Simulation summary

We ran r2SCAN+rVV10 on Re_5 cluster adsorbed on Co(0001) (prior to any reaction with the substrate) (remark: this method missed its lab check; the program warned about an electronic state) and found that its E(heaped or upright) − E(flat-lying) is -0.16 eV.
When an N atom (bonded to 2 H and N, and to Hf of the surface) of intact adsorbed N2H4 on (001)-oriented monoclinic HfO2 after surface hydroxylation (7.6 × 10¹⁴ OH/cm² in bridging sites) (areal coverage of 0.95 per square nanometer) is calculated with r2SCAN ΔSCF on r2SCAN+rVV10 geometries (remark: its lab check passed, but had no case like this), the N 1s binding energy (referenced to the vacuum level of the adsorbate-free surface, calibrated to one measured line) is 406.28 eV.
When the etch step (*Si)(*SiH)Si(OH)2 + H2O(g) → (*Si)Si(OH)3 + *SiH2 (H2O breaking the Si-Si chain bond; once the site has reacted with 1 H2O) on Si(110) with a monolayer of H (one on each outermost Si atom) (in-plane cell area of 1.25 nm²) is calculated with r2SCAN+rVV10 (remark: this method missed its lab check on barriers), the barrier height ΔE‡ above the adsorbed pre-reaction complex is 1.63 eV, the barrier height relative to the separated reactants is 1.14 eV and the Ea (reverse) is 1.48 eV.
When an In atom (bonded to 5 O; 3.85 Å from the defect) at an O vacancy holding one H (charge -1; as H on metal; the missing O was bonded to 1 In and 2 Zn; nearest metals Zn at 1.8 Å, In at 2.4 Å, Zn at 2.4 Å, In at 3.4 Å and Zn at 3.7 Å) in amorphous InZnO_x (In/Zn = 1/1) is calculated with DFT (r2SCAN) (remark: not checked against measurements; a learned potential made the glass; it may ionize in a larger cell; metals trap two of the electrons, and in HSE06 such forms are almost never as stable as charge +1; without the cell's charged background, about 0.2 eV higher per unit of positive charge; with the core hole its sign may differ), the initial-state In 1s core-level shift (CLS) from the mean In binding energy in the defect-free film is 0.02 eV and the In 1s binding energy shift without final-state effects, relative to the same atom in the absence of the defect is 0.11 eV.
We ran DFT (r2SCAN) on polar orthorhombic (Pca21) HfO2 with Ca on 3.12% of the cation sites, compensating vacancies on 1.56% of the O sites and uncompensated vacancies on 3.12% of the O sites (stress-free, one quasi-random Hf31CaO61 cell, uniform polarization reversal through the tetragonal structure) (remark: not checked against measurements; probably an upper bound) and found that its polarization reversal barrier is 66.2 meV per formula unit.
We ran DFT (r2SCAN) on the carbon-calcium pair (C_Al–Ca_Al) in sapphire (alumina) (lowest-energy configuration for each charge state) (remark: not checked against measurements) and found that its P_min (q = 0), lowest principal value of the elastic dipole tensor Pij (P > 0 for expansion) is 15.7 eV, its intermediate eigenvalue of the elastic dipole tensor in charge state 0 (positive for lattice expansion) is 23.0 eV and its highest principal component of the elastic dipole tensor, P_max (charge state 0, positive for expansion of the host) is 24.4 eV.
We ran PBEsol on HSE06 geometries on the titanium-zirconium pair (Ti_Al–Zr_Al) in aluminum nitride (AlN) (charge 0, spin 1, about Cs symmetry, nucleus: Al with 4 N at 1.88 to 1.92 Å, 3.0 Å from the atom with the most spin) (remark: the ground state is unsure) and found that its ²⁷Al quadrupolar coupling constant is 4.23 MHz and its Voronoi spin population of the atom is 0.011 electrons.
We ran hybrid DFT (HSE06) on C-on-Hf substitutional defect near the amorphous HfO2/amorphous SiO2 heterointerface (d = 0.1 Å from interface 2 into a-SiO2, local coordination 7 × O) (remark: one site in one model) and found that its total spin magnetization in charge state -3 is 1 Bohr magnetons, its d_min of the C atom (bond to O, q = -3) is 1.342 Å, its net atomic charge on the C atom from IAO population analysis, charge state -3 is -0.01 e and its largest local magnetic moment by Hirshfeld analysis, on C, charge state -3 is 0.42 Bohr magnetons.